- InPO4 [Cmmm]: r2SCAN computed band gap 1.8 eV [observed: InPO4 (orthorhombic, Cmcm): band gap 4.5 eV]
- Cs2Au6Se3S [Cm], on the lattice of Fr2Au6Se3S: RS-DDH computed band gap 2.8 eV
- SmBi2O4Br [P4/mmm]: r2SCAN density of states within about 0.2 eV of the Fermi level 0.584 states/eV per atom, spin polarisation near the Fermi level 100 %, largest spin moment on one atom 4.987 μB
- Rb2CaCl2I2 [I4/mmm], -1% biaxial strain in the (001) plane: PBEsol volume 36 Å³ per atom
- H3OCl [R3m]: SevenNet-0+D3(BJ) (machine-learned potential) volume 12 Å³ per atom
- Al3BN2As2 [Cm]: HSE03 computed band gap 0.3 eV
- Cu2ZnHfSe4 [I-42m]: LDA computed smallest direct gap 0.884 eV
- ordered Hg0.25Cd0.75Te [I-42m]: PBEsol formation energy -0.3 eV per atom